Computed values

Q: What does HSE06 give for TiNbCo2Cu (Pmc21) (remark: doubtful: the cell and its end members may not have kept one structure)?
A: The formation energy referenced to the P4/mbm phases of Ti2Co2Cu and Nb2Co2Cu is 7.241 meV per atom.

Q: What does GGA-PBEsol give for Ti3NbCo4Cu2 (Amm2) (remark: doubtful: the cell and its end members may not have kept one structure)?
A: The formation energy referenced to the P4/mbm phases of Ti2Co2Cu and Nb2Co2Cu is 1.909 meV per atom.

Task: estimate the r²SCAN result for TiNb3Co4Cu2 (Amm2) (remark: doubtful: the cell and its end members may not have kept one structure).
Answer: formation energy referenced to the P4/mbm phases of Ti2Co2Cu and Nb2Co2Cu 7.964 meV per atom